{"formula": "ZnCu2Cl4", "sg": "No. 121", "case": "pressure: 16 GPa", "xc": "HSE06", "calculated band gap [eV]": 3.4}
{"formula": "ordered BaS0.5Te0.5", "sg": "No. 160", "xc": "LDA", "volume [Å³/atom]": 36}
{"formula": "RuIrGeSi", "sg": "No. 65", "xc": "r2SCAN", "volume [Å³/atom]": 14}
{"formula": "CsCl-type LaIn", "xc": "PBEsol", "highest zone-centre vibration of the computed cell [cm⁻¹]": 117.4, "Poisson's ratio (Hill average)": 0.327}
{"formula": "AlB4N5", "sg": "I-4m2", "case": "at 5 GPa", "xc": "PET-MAD-S 1.6 (machine-learned potential)", "volume [Å³/atom]": 7}
{"formula": "AcKSe2", "sg": "No. 166", "case": "-3% biaxial (0001) strain at constant perpendicular cell length", "xc": "PBEsol", "lowest optical phonon at the zone centre (negative if imaginary) [cm⁻¹]": 95.35, "mean electronic relative permittivity": 5.282, "long-wavelength refractive index (mean over directions)": 2.298, "birefringence (extraordinary less ordinary index)": -0.279}
{"formula": "NbPt6Sn", "sg": "No. 123", "xc": "optB88-vdW", "density of states within about 0.2 eV of the Fermi level [states/eV per atom]": 0.698}
{"formula": "Ba2Rh", "sg": "P-3m1", "xc": "PBEsol", "elastic Debye temperature [K]": 95.25}
{"formula": "CsRbAg2S2", "sg": "P4mm", "xc": "r²SCAN+D4", "volume [Å³/atom]": 27}
{"formula": "Ag2VPO6", "sg": "C2/m", "case": "-1% biaxial strain in the (010) plane", "xc": "PBEsol", "energy relative to the unstrained cell [meV/atom]": 0.888, "mean in-plane stress, positive in tension [GPa]": -1.193}
{"formula": "Zn3TaVO8", "sg": "Cmc21", "xc": "HSE06", "density [g/cm³]": 6.022, "mean distance to the nearest neighbour [Å]": 1.833, "lattice constant a [Å]": 6.191, "lattice constant b [Å]": 11.85, "lattice constant c [Å]": 8.356, "mean distance from V to its 4 nearest neighbours [Å]": 1.712}
{"formula": "ZrWSn2Se4S4", "sg": "No. 2", "xc": "AM05", "density of states within about 0.4 eV of the Fermi level [states/eV per atom]": 0.442}
{"formula": "Na2HfCl4Br2", "sg": "I4/m", "xc": "r²SCAN+D3(BJ)-ATM", "mean electron effective mass [m_e]": 2.78}
{"formula": "CaYPd6Au4", "sg": "No. 71", "xc": "MS-PBEl", "density of states within about 0.4 eV of the Fermi level [states/eV per atom]": 0.536}
{"formula": "W2Cr3Si", "sg": "Amm2", "xc": "HSEsol", "density of states within about 0.2 eV of the Fermi level [states/eV per atom]": 0.255}
{"formula": "K2PBr5", "sg": "No. 107", "xc": "HSE06", "calculated band gap [eV]": 3.1}
{"formula": "RhCu2Al2", "sg": "P3m1", "xc": "PBEsol", "elastic constant C33 [GPa]": 278.4, "elastic constant C44 [GPa]": 39.44, "Poisson's ratio (Hill average)": 0.338, "longitudinal speed of sound in a polycrystal [km/s]": 5.573, "transverse speed of sound in a polycrystal [km/s]": 2.756, "elastic Debye temperature [K]": 380.4}
{"formula": "TiNH", "sg": "No. 216", "xc": "revPBE0", "calculated smallest direct gap [eV]": 2.110}
{"formula": "BaAu2PbTe4", "sg": "I222", "xc": "r2SCAN", "lowest optical phonon at the zone centre (negative if imaginary) [cm⁻¹]": 18.72}
{"formula": "Sr4H5F3", "sg": "No. 215", "xc": "EV93", "mean electronic relative permittivity": 2.758, "long-wavelength refractive index (mean over directions)": 1.661, "birefringence (extraordinary less ordinary index)": 0.000}
{"formula": "YCu2Ag2Zn2", "sg": "Imm2", "xc": "r²SCAN+rVV10", "volume [Å³/atom]": 16}
{"formula": "C2H3AgClN", "sg": "No. 11", "xc": "r²SCAN+D3(BJ)", "remark": "without LO-TO splitting", "highest zone-center phonon frequency [cm-1]": 3119}
{"formula": "PbB2GeO6", "sg": "No. 148", "xc": "LDA", "calculated band gap [eV]": 3.8}
{"formula": "RuPt2AuAl2", "sg": "No. 115", "xc": "r2SCAN", "density [g/cm³]": 11.73, "mean distance to the nearest neighbour [Å]": 2.551, "lattice constant a [Å]": 4.051, "lattice constant c [Å]": 6.403, "mean distance from the Au site to its 4 nearest neighbours [Å]": 2.685}